Calculated properties

gas-phase dissociative ionization e⁻ + BCl3(thf) → BCl3⁺ + THF + 2 e⁻, thf: tetrahydrofuran / PBE0-D3(BJ)//ωB97X-D3(BJ) (remark: not checked against measurements) / 0 K thermochemical threshold energy: 11.94 eV
TaN [P-62m], Cl migration by the interstitial mechanism, at rest Cl takes a site of N and pushes that atom out, at the highest saddle for diffusion in three dimensions, Cl next to 4 Ta and 6 N, host N displaced off the lattice sites / r²SCAN (remark: rough, from a coarse k-mesh) / defect relaxation volume: 21.2 Å^3
InGaZnO$_{4}$ with an amorphous structure, O atom (bonded to 2 In, 1 Ga and 1 Zn; 3.27 Å from the defect) at an O vacancy holding one H (charge +1; as H on metal; the missing O was bonded to 3 In and 1 Zn; nearest metals In at 2.1 Å, In at 2.3 Å, In at 2.4 Å, Zn at 2.4 Å and Zn at 3.0 Å) / r²SCAN (remark: not checked against measurements; a learned potential made the glass; without the cell's charged background, about 0.2 eV higher per unit of positive charge; with the core hole its sign may differ) / O 1s binding energy shift without final-state effects, relative to the O average in the defect-free film: 0.35 eV / initial-state contribution to the O 1s binding energy shift, referenced to the same atom with no defect present: 0.12 eV
Si(100)-(2×1), with one H on each dimer atom, after replacing 0.8 H per nm² by F, 1.18 nm² cell / r2SCAN+rVV10 (remark: this method missed its lab check on level shifts) / ΔE$_{vac}$ vs. the unmodified surface (referenced to the potential deep in the slab): 0.19 eV
pristine Ru(0001), full inhibitor layer of 1,2-ethanedithiol (bound by ethanedithiol → C2H5S2* + ½ H2), supercell area 1.57 nm², surface density 3.2 molecules per nm² / r2SCAN+rVV10 / diameter of the largest gap after removing the most weakly bound molecule: 4.2 Å / van der Waals surface coverage: 0.84 / maximum pinhole diameter: 1.9 Å / mean vertical distance from the surface to the molecules' topmost atoms: 4.2 Å
NH$_{2}$- and NH-covered beta-phase Si$_{3}$N$_{4}$(0001) (6.0 and 6.0 per nm², respectively), surface N atom (bonded to H and Si, and to Mo of the adsorbate; donating an H bond to N; level with the adsorbate-free surface's top heavy atom) beside the adsorbed product of the step N-H* + Mo(NtBu)2(NMe2)2 → N-Mo(NtBu)2(NMe2)* + HNMe2, adsorbed at an areal density of 0.67/nm² / r2SCAN on r2SCAN+rVV10 geometries (remark: the product may have lower forms) / initial-state Bader charge of N (no core hole): -1.70 e / QTAIM charge of N in the presence of the core hole, including the hole's charge: -1.45 e
amorphous In-Ga-Zn-O (In:Ga:Zn = 3:1:2), 11 O atoms (those within 4 Å of the defect) at an O vacancy (charge +2; the missing O was bonded to 1 In and 2 Zn; nearest metals Zn at 2.2 Å, In at 2.6 Å, Zn at 2.9 Å, Zn at 3.2 Å and In at 3.2 Å) / r²SCAN (remark: not checked against measurements; a learned potential made the glass; without the cell's charged background, about 0.2 eV higher per unit of positive charge) / average initial-state O 1s core-level binding energy shift relative to the same atoms in the defect-free structure: 0.20 eV
anation of [SnCl$_{5}$(H$_{2}$O)]⁻ by Cl⁻ to [SnCl$_{6}$]²⁻ in aqueous media (leaving group H$_{2}$O) / PBE0-D3(BJ)/SMD//B3LYP-D4 with 12 explicit outer waters (remark: the same calculation in ωB97M-V/SMD missed its lab check; the method's mean absolute error on like measurements is 2.2 log units) / common logarithm of the equilibrium binding constant at 25 °C: -2.9
the gas-phase dissociation TeHCl⁻ → TeCl + H⁻ / ωB97M-V//ωB97X-D3(BJ) (remark: not checked against measurements) / dissociation energy (T = 0 K): 3.48 eV
hydroxylated monoclinic ZrO$_{2}$($\bar{1}$11) with 4.5 bridging OH nm⁻², reaction O-H* + MoO2Cl2 → O-MoO2Cl* + HCl at a full inhibitor layer of trimethoxy(propyl)silane (bound by Si(nPr)(OMe)3 + H* → SiC5H13O2* + CH4O; 2.3 per nm²), A = 1.33 nm² per cell / rev-vdW-DF2//r2SCAN+rVV10 (remark: not checked against measurements; other bonds change too) / E(adsorbed products) − E(separated reactants): 0.98 eV / overall energy change of reaction from isolated reactants to isolated products: 0.16 eV
an O vacancy near the interface of amorphous SiO2 on amorphous InGaZnO4 (model 2), 2.9 Å into the amorphous SiO2 from interface 1, at a site bonded to 2 Si, Fermi level at the VBM of amorphous InGaZnO4, against O2 molecules / HSE06 (remark: one site in one model; includes a wider rearrangement of the stack; the carrier is trapped on other atoms nearby; not checked against measurements) / formation energy for a defect charge of 0: 3.11 eV
AlMe3 adsorbed on Co(0001), with a full layer of H in fcc hollows, coverage 1.19 per nm², intact / vdW-DF2 (remark: not checked against measurements; counts from the monomer, though the vapour can be largely dimers) / E$_{ads}$ (negative for stable adsorption): -0.47 eV
individual Li atom on a free-standing 1H-MoTe$_{2}$ monolayer in which O occupies one Te site of the upper Te plane, where the adatom comes to rest from above, 2D periodic sheet model with 63 atoms / r2SCAN+rVV10 / top filled electronic level, measured from the vacuum level on the side where the atom sits: -4.15 eV / absolute LUMO level on the vacuum scale, atom side: -3.74 eV
clean GaN(10$\bar{1}$0) surface, C atom (in C3H9Si; bonded to 3 H and Si; C-Si 1.91 Å) of the adsorbed product of the step SiMe3(NMe2) → SiMe3* + NMe2*, adsorbed at an areal density of 1.01/nm² / r2SCAN on r2SCAN+rVV10 geometries (remark: the product may have lower forms) / initial-state Bader charge of C (no core hole): -0.76 e / QTAIM charge of C in the presence of the core hole, including the hole's charge: -1.42 e / Bader electron gain ΔN of the adsorbate in response to core ionization (overestimates the transferred charge): 0.16
β-SiC, Hf dopant on a C site, +2 charge state, Hf relaxes to an interstitial-like position next to the vacated site / PBEsol (remark: from a small supercell, whose images affect the defect strongly) / minimum principal value of the onsite force-constant tensor Φ$_{ii}$ of the hafnium atom: 25.9 eV/Å² / Hf self-force constant in the principal direction of intermediate stiffness: 37.1 eV/Å² / largest eigenvalue of the on-site force-constant matrix of Hf: 37.1 eV/Å²
pristine Mo(110), aniline adsorbed, cell footprint 1.12 nm², gas pressure set to 10 Pa / transition-state theory on optB88-vdW//r2SCAN+rVV10 (remark: not checked against measurements) / log10 θ$_{eq}$ of the intact molecule at 250 °C, neglecting reactions: 0.0
amorphous organosilica (SiCOH) with a quarter of its siloxane linkages replaced by Si-CH$_{2}$-Si (represented by Si$_{32}$C$_{16}$O$_{48}$H$_{32}$), reaction Si-C + HCl → Si-Cl + H-C of one molecule with one Si-C bond, attack at the Si of one SiO2C2 unit, 1.86 Å bond taken as typical, leaving C attached to 2 H and 2 Si at 107°, 110° and 115° to this bond / r2SCAN+rVV10 (remark: the glass is a bond-switching model; rough, as the saddle's unstable mode wasn't resolved) / ZPE(TS) − ZPE(free gas) − ZPE(empty glass): 0.09 eV
V_N near the Si$_{3}$N$_{4}$/GaN interface on the polar faces of GaN, Si$_{3}$N$_{4}$/GaN interface #2 (N-polar, (000$\bar{1}$)), 1.4 Å on the amorphous Si$_{3}$N$_{4}$ side, bonded to 3 Si / HSE06 (remark: one site in one model; this method missed its lab check) / isotropic 29Si hyperfine splitting constant of the atom bearing the most spin density, in the 0 charge state: -621.4 MHz
(10$\bar{1}$0) surface of AlN with one NH$_{2}$ group bound to each outermost aluminum atom and one hydrogen atom to each outermost nitrogen atom, surface N atom (bonded to 3 Al, and to Al of the adsorbate; 1.7 Å below the adsorbate-free surface's top heavy atom) beside the adsorbed product of the step N-AlEt2* + NH3 → N-AlEt(NH2)* + C2H6 (earlier: AlEt3 monomer binds at N-H and loses Et as C2H6), adsorbed at an areal density of 1.08/nm² / HSE06 ΔSCF on r2SCAN+rVV10 geometries (remark: its lab check passed, but had no case like this; the product may have lower forms) / N 1s XPS binding energy referred to the vacuum level of the surface before adsorption and calibrated to a single measured peak: 401.00 eV / N 1s binding energy shift relative to the substrate peak: 0.06 eV
splitting of surface-bound PO into adsorbed oxygen and phosphorus atoms on Si-terminated Mo$_{3}$Si(110) / RPBE//rev-vdW-DF2 (remark: the saddle has no imaginary mode on a rigid slab) / reaction barrier measured from the adsorbed reactant: 0.19 eV
the gas-phase reaction GaHF2 → GaF2 + H / CCSD(T)//PBE0-D3(BJ) (remark: not checked against measurements) / enthalpy of bond dissociation at 298 K: 342.6 kJ mol⁻¹
the gas-phase dissociation GaH(OiPr)⁺ → Ga(OiPr)⁺ + H / ωB97M-V//ωB97X-D3(BJ) (remark: not checked against measurements) / dissociation energy (T = 0 K): 3.06 eV
CuPtAsS2 [Cmc21], r2SCAN structure, axes a < c < b / PBEsol (remark: its Fermi surface is small, so slight doping could change this greatly; it has a gap, or nearly one, in some functional, so may be no metal) / ρ₀λ product along a (constant mean free path approximation): 149 ×10⁻¹⁶ Ω m² / (ρ₀λ)_b, constant mean free path: 247 ×10⁻¹⁶ Ω m² / ρλ along the c axis at constant λ: 193 ×10⁻¹⁶ Ω m² / ρλ (constant λ, from direction-averaged σ): 188 ×10⁻¹⁶ Ω m²
alpha-quartz SiO$_{2}$ [P3$_{2}$21], H-Hf pair (H$_{i}$–Hf$_{Si}$), M$_{tot}$ = 1 μ_B at q = 0, M$_{tot}$ = 0 μ_B at q = -1, metastable state at q = -1 / HISS (remark: one charge is never the lowest (negative U); one vibration describes it poorly; such barriers missed their lab check, and real ones can be far lower) / E$_{b}$,n (classical, CC diagram, q = 0 before capture): 0.54 eV / Marcus activation energy for electron capture by the defect in charge state 0: 0.34 eV / Marcus barrier for hole capture in charge state -1: 1.02 eV
SiO$_{2}$/Si(001) under 1.5% biaxial compressive strain, Si atom (bonded to 4 Si at 2.33 to 2.34 Å; 8.9 Å into the Si from the interface) in a stack / r2SCAN ΔSCF on HSE06 geometries (remark: atoms' shifts narrowly missed their lab check; one small model of the interface; the frozen core made Si's shifts 12% too large in test molecules) / Si 2p chemical shift from the average binding energy in the bulk-like region of the elemental Si: 0.00 eV
BN [F-43m], H on N's site, charge +1, 1 unpaired electron, no free-carrier scattering, 1e20 defects/cm³ / r2SCAN + T-matrix and Boltzmann transport (remark: this method missed its lab check on dopants that give free carriers; the defect's scattering is probably a little low; leaves out scattering by the defect's spin or reorientation) / average inverse phonon lifetime due to defects at 3 THz: 1.4 ns⁻¹ / average inverse phonon lifetime due to defects at 4 THz: 5.0 ns⁻¹ / average inverse phonon lifetime due to defects at 6 THz: 43 ns⁻¹ / average inverse phonon lifetime due to defects at 8 THz: 250 ns⁻¹ / average inverse phonon lifetime due to defects at 12 THz: 240 ns⁻¹ / average inverse phonon lifetime due to defects at 16 THz: 180 ns⁻¹
HfO$_{2}$ in the polar orthorhombic Pca2_1 phase, (101) film, equibiaxial strain 0% (tensile positive) / r2SCAN+rVV10 / cell volume normalised by the number of cation sites: 33.10 Å^3 / ⟨δ$_{polar}$⟩ of the anions from fluorite sites: 0.286 Å / mean biaxial stress (tension positive): 0.0 GPa
ionization of aqueous C$_{6}$H$_{13}$NO$_{4}$ to C$_{6}$H$_{12}$NO$_{4}$⁻ and H⁺, ligand, in any protonation state: bicinate / LC-ωPBE-D3(BJ)/SMD//B3LYP-D4 with no outer waters and a literature proton hydration energy (remark: the same calculation in ωB97M-V/SMD missed its lab check; the method's mean absolute error on like measurements is 3.8 log units) / pK_a at 25 °C: 13.0
clean Si(001)-2×1 at an in-plane strain of −1.5%, neutral Sb atom on Si's site, A = 2.29 nm² per surface cell / RPBE//r2SCAN+rVV10 (remark: r2SCAN+rVV10 missed its lab check; may include the trapping of the dopant's carrier) / segregation energy from the ninth to the top atomic layer, negative if favourable: -1.70 eV / ΔE(9→2), negative when favorable: -0.46 eV / third-layer segregation energy between the dimer rows, referenced to the ninth layer, negative if favourable: -0.33 eV / layer-9-to-layer-3 segregation energy, beneath-dimer-row position, negative values favour segregation: -0.16 eV / E$_{seg}$, 9th → 4th layer, between dimer rows (negative if favorable): -0.31 eV / E$_{seg}$(9→4), site below a dimer row, negative = favourable: -0.18 eV
cation-deficient wurtzite ZnO with 4.17% of cation sites vacant to compensate La on 8.33% of cation sites, σ = 0, single SQS configuration, Zn$_{42}$La$_{4}$O$_{48}$ / r2SCAN+rVV10 / mean Z* of Zn normal to the c axis: 2.06 e / Z*$_{33}$(Zn), mean, with axis 3 along c: 2.13 e / mean Z* of La normal to the c axis: 4.03 e / Z*$_{33}$(La), mean, with axis 3 along c: 4.16 e / mean Z* of O normal to the c axis: -2.14 e / Z*$_{33}$(O), mean, with axis 3 along c: -2.21 e
rupture of the Si–O bond of Si(OH)$_{3}$-OSiH$_{3}$ (a molecular model of SiO$_{2}$) on attack by acetic acid in water, explicit solvation by 3 further H2O, 1 mol dm⁻³ etchant, by an associative mechanism / PBE0-D3(BJ)/SMD//B3LYP-D4 (remark: this method missed its lab check) / Δ‡G at 25 °C (greatest increase from the reactants or any preceding local minimum): 79.9 kJ mol⁻¹ / log10 of the per-bond transition state theory rate in s⁻¹ at 25 °C in 1 M etchant: -1.2
the reaction CNH2* → NH2* + C* on Al/Ni-terminated NiAl(110) / RPBE//rev-vdW-DF2 (remark: not checked against measurements) / reaction energy E$_{rxn}$, non-interacting separate adsorbates: -0.08 eV